Q: What does r²SCAN give for RuNiPtGa in No. 216?
A: The formation energy from the elements is -0.07 eV per atom.

Task: estimate the GGA-PBEsol result for Nb2Co4Al3 in P-3m1.
Answer: formation energy from the elements -0.34 eV per atom

Task: estimate the MACE-MPA-0 (machine-learned potential) result for AgGaOS in No. 14.
Answer: formation energy from the elements -0.96 eV per atom

Q: What does r²SCAN give for NaRuFeP₂ in No. 22 (F222 order)?
A: The formation energy from the elements is -0.53 eV per atom.

Q: What does r2SCAN+rVV10 give for WSn₃S₂Se₆ in No. 156?
A: The formation energy from the elements is -0.38 eV per atom.

Task: estimate the HSE result for CdGaSbTe in R3m (remark: doubtful: it includes the strain energy of another functional's geometry).
Answer: formation energy from the elements -0.37 eV per atom

Task: estimate the GGA-PBEsol result for Mo₆NiGa in No. 200.
Answer: formation energy from the elements -0.07 eV per atom

Task: estimate the HSE result for Hf3Ga2 in P4/mbm.
Answer: formation energy from the elements -0.50 eV per atom